Computed values

Crystal & Symmetry & Method & Remark & Result \\
\hline
Li$_4$CdN$_2$ (lithium cadmium nitride) & C2/m, no. 12 & DD-r2SCANH & - & strong-absorption edge at α = 10 × 10⁴ cm⁻¹ 3.023 eV; reflectivity R(λ = 589 nm) 21.59 %; n(589 nm) 2.736; optical constant k at λ = 589 nm 0.000; n(193 nm) 1.763; optical constant k at λ = 193 nm 1.731 \\
Zr2SeS & Pc & mTASK & - & strong-absorption edge at α = 10 × 10⁴ cm⁻¹ 0.907 eV; reflectivity R(λ = 589 nm) 47.09 %; n(589 nm) 3.188; optical constant k at λ = 589 nm 2.562 \\
ordered Sn$_{0.5}$Si$_{0.5}$C$_2$N$_4$ & P$\bar{4}$3m, no. 215 & DFT-LDA & - & strong-absorption edge at α = 10 × 10⁴ cm⁻¹ 4.589 eV; reflectivity R(λ = 589 nm) 6.767 %; n(589 nm) 1.703; optical constant k at λ = 589 nm 0.000; n(193 nm) 0.956; optical constant k at λ = 193 nm 1.012 \\
ordered BaSn$_{0.5}$Si$_{0.5}$S$_3$ & C2, no. 5 & HSE & - & strong-absorption edge at α = 10 × 10⁴ cm⁻¹ 4.059 eV; reflectivity R(λ = 589 nm) 14.88 %; n(589 nm) 2.256; optical constant k at λ = 589 nm 0.000; n(193 nm) 2.614; optical constant k at λ = 193 nm 1.197 \\
orthorhombic perovskite strontium zirconate & Pnma, no. 62 & GGA-PBEsol & - & strong-absorption edge at α = 10 × 10⁴ cm⁻¹ 4.234 eV; reflectivity R(λ = 589 nm) 15.00 %; n(589 nm) 2.264; optical constant k at λ = 589 nm 0.000; n(193 nm) 2.315; optical constant k at λ = 193 nm 1.518 \\
sodium antimony disulfide & C2/m, no. 12 & GGA-PBEsol & - & strong-absorption edge at α = 10 × 10⁴ cm⁻¹ 2.155 eV; reflectivity R(λ = 589 nm) 38.43 %; n(589 nm) 4.218; optical constant k at λ = 589 nm 0.421; n(193 nm) 0.693; optical constant k at λ = 193 nm 1.722 \\
Ba4Sr4Cu3AgSb4 & P-43m & revPBE0 & - & strong-absorption edge at α = 10 × 10⁴ cm⁻¹ 1.531 eV; reflectivity R(λ = 589 nm) 77.13 %; n(589 nm) 1.489; optical constant k at λ = 589 nm 4.455; n(193 nm) 1.303; optical constant k at λ = 193 nm 2.006 \\
intermetallic LiTiRhPb & F$\bar{4}$3m, no. 216 & LAK & - & strong-absorption edge at α = 10 × 10⁴ cm⁻¹ 1.490 eV; reflectivity R(λ = 589 nm) 57.88 %; n(589 nm) 4.795; optical constant k at λ = 589 nm 3.457; n(193 nm) 1.376; optical constant k at λ = 193 nm 2.110 \\
HfGe3O8 & P2 & GGA-PBEsol & - & strong-absorption edge at α = 10 × 10⁴ cm⁻¹ 4.296 eV; reflectivity R(λ = 589 nm) 14.85 %; n(589 nm) 2.254; optical constant k at λ = 589 nm 0.000; n(193 nm) 2.556; optical constant k at λ = 193 nm 0.940 \\
SnPbGe$_4$Si$_{10}$ & Amm2, no. 38 & GGA-PBEsol & - & strong-absorption edge at α = 10 × 10⁴ cm⁻¹ 1.696 eV; reflectivity R(λ = 589 nm) 48.91 %; n(589 nm) 5.316; optical constant k at λ = 589 nm 1.314; n(193 nm) 0.772; optical constant k at λ = 193 nm 2.418 \\
Se$_8$TeO$_3$ & C2, no. 5 & rev-vdW-DF2 & doubtful & strong-absorption edge at α = 10 × 10⁴ cm⁻¹ 1.447 eV \\
Mg$_2$AgInS$_4$ (magnesium silver indium sulfide) & Fmm2, no. 42 & mBJ & - & strong-absorption edge at α = 10 × 10⁴ cm⁻¹ 3.715 eV; reflectivity R(λ = 589 nm) 13.42 %; n(589 nm) 2.156; optical constant k at λ = 589 nm 0.000; n(193 nm) 2.413; optical constant k at λ = 193 nm 0.792 \\